interstitial Si near the interface of SiO2 on Si(001) (model 3) (2.3 Å inward from interface 1 in amorphous SiO2, bonded to 2 O + 2 Si at q = +2 and to 3 Si at q = -2) was studied in HISS (remark: one site in one model; shallow levels aren't counted; includes a wider rearrangement of the stack; the defect moves or rebonds away from this site), where its stable defect charge state q from VBM to CBM of Si equals 0.00 e. Within HSE, an O vacancy with added 2 F near the interface of HfO2/SiO2 on Si(001) (0.1 Å into the amorphous SiO2 from interface 1, the upper (001) face of Si against SiO2) (remark: one site in one model; shallow levels aren't counted) is found to have a stable defect charge state q from VBM to CBM of Si of 0.00 e.